formula; space group; system; method; result
Ca3(BO3)As; P63/mmc, No. 194; CB electrons; r²SCAN + SOC; "S (600 K, doping 1e+18 cm⁻³) -672 μV K⁻¹; S (600 K, doping 1e+19 cm⁻³) -475 μV K⁻¹; S (600 K, doping 1e+20 cm⁻³) -290 μV K⁻¹; S (600 K, doping 1e+21 cm⁻³) -135 μV K⁻¹"
calcio-olivine (Ca2SiO4); -; CB electrons; r²SCAN + SOC; "S (600 K, doping 1e+18 cm⁻³) -515 μV K⁻¹; S (600 K, doping 1e+19 cm⁻³) -319 μV K⁻¹; S (600 K, doping 1e+20 cm⁻³) -142 μV K⁻¹"
C6H6KNaO7; P-1, No. 2; valence-band holes; r²SCAN + SOC; "S (600 K, doping 1e+18 cm⁻³) 766 μV K⁻¹; S (600 K, doping 1e+19 cm⁻³) 568 μV K⁻¹; S (600 K, doping 1e+20 cm⁻³) 368 μV K⁻¹; S (600 K, doping 1e+21 cm⁻³) 164 μV K⁻¹"
KCaBe2(BO3)2F; P-31c, No. 163; valence-band holes; r²SCAN + SOC; "S (600 K, doping 1e+18 cm⁻³) 807 μV K⁻¹; S (600 K, doping 1e+19 cm⁻³) 608 μV K⁻¹; S (600 K, doping 1e+20 cm⁻³) 410 μV K⁻¹; S (600 K, doping 1e+21 cm⁻³) 210 μV K⁻¹"
tetragonal SrZrO3; -; CB electrons; HSE06 + SOC; "S (600 K, doping 1e+18 cm⁻³) -641 μV K⁻¹; S (600 K, doping 1e+19 cm⁻³) -443 μV K⁻¹; S (600 K, doping 1e+20 cm⁻³) -252 μV K⁻¹; S (600 K, doping 1e+21 cm⁻³) -97 μV K⁻¹"
HgAsP; R3m, No. 160; valence-band holes; HSE06 + SOC; "S (600 K, doping 1e+18 cm⁻³) 583 μV K⁻¹; S (600 K, doping 1e+19 cm⁻³) 399 μV K⁻¹; S (600 K, doping 1e+20 cm⁻³) 203 μV K⁻¹; S (600 K, doping 1e+21 cm⁻³) 58 μV K⁻¹"
YInO3; P63cm, No. 185; CB electrons; HSE06 + SOC; "S (600 K, doping 1e+18 cm⁻³) -467 μV K⁻¹; S (600 K, doping 1e+19 cm⁻³) -272 μV K⁻¹; S (600 K, doping 1e+20 cm⁻³) -109 μV K⁻¹"
marcasite-type CoAs2; -; CB electrons; HSE06 + SOC; "S (600 K, doping 1e+18 cm⁻³) -3 μV K⁻¹; S (600 K, doping 1e+19 cm⁻³) -3 μV K⁻¹; S (600 K, doping 1e+20 cm⁻³) -3 μV K⁻¹; S (600 K, doping 1e+21 cm⁻³) -5 μV K⁻¹"